DFT results

Formula & Space group & System & Functional & Remark & Result \\
\hline
Zr4Al2CN & P312 & - & WC & doubtful: it includes the strain energy of another functional's geometry & energy relative to the P$\bar{3}$m1 ordering -17.83 meV per atom \\
InAlSb2 & P3m1 & +1.2% biaxial strain in the (0001) plane & DFT (PBE) & - & lattice strain perpendicular to the (0001) planes -0.539 % \\
GaAl & C2/m & - & r2SCAN meta-GGA & - & computed E$_g$ 0.00 eV \\
monoclinic CrSe$_2$O$_6$ & No. 14 & - & PET-OMat-S (machine-learned potential) & - & polycrystalline shear modulus in the Voigt-Reuss-Hill approximation 20.85 GPa; VRH-averaged elastic modulus E 50.84 GPa; Poisson's ratio (Hill) 0.219; polycrystalline longitudinal sound velocity 3.960 km/s; v$_t$ (polycrystal) 2.375 km/s; θ$_D$ from the mean sound velocity 315.3 K \\
trigonal Hg$_6$S$_5$Se & No. 156 & - & r2SCAN meta-GGA & - & formation enthalpy -0.23 eV atom⁻¹ \\
tetragonal Ga$_2$S$_2$Te & No. 109 & -2.4% (001) biaxial strain & DFT (PBEsol) & - & lattice strain perpendicular to the (001) planes 1.301 % \\
W2GeSiO8 & P3m1 & - & DFT (PBEsol) & - & a 5.466 Å; cell parameter along the c axis 10.18 Å; crystal density 3.759 g/cm^3; average nearest-neighbor distance 1.737 Å \\
MoS$_2$ & - & atomically thin sheet, biaxially strained in plane by +1.6% & DFT (PBEsol) & - & elastic strain energy 7.254 meV per atom; average in-plane stress σ$_{2D}$ (+ tensile, − compressive) 2.628 N/m \\
La2FeTiS6 & Fm-3m & at 3 GPa & PET-OMAD-S (machine-learned potential) & - & cell volume per atom 18.4 Å³/atom \\
orthorhombic LiAuO & No. 70 & - & HSE06@PBE & - & computed E$_g$ 1.37 eV \\
trigonal ordered Cd$_{0.5}$Zn$_{0.5}$Se & No. 156 & -0.5% (0001) biaxial strain & WC & - & lowest optical phonon frequency at Γ (imaginary shown as negative) 33.35 cm-1 \\
trigonal YInAlN$_3$ & No. 156 & - & PET-OMat-S (machine-learned potential) & - & polycrystalline shear modulus in the Voigt-Reuss-Hill approximation 81.01 GPa; VRH-averaged elastic modulus E 209.8 GPa; C11 291.3 GPa; C12 136.9 GPa; C13 80.80 GPa; C33 356.7 GPa \\